DFT-r2SCAN gives cobalt indium chromium sulfide (Co₂In₂Cr₇S₁₆) (R3m) a largest atomic moment of 2.79 μB, a magnetisation of 0.41 T and a lead of parallel spins over the best other order of -14 meV per magnetic atom.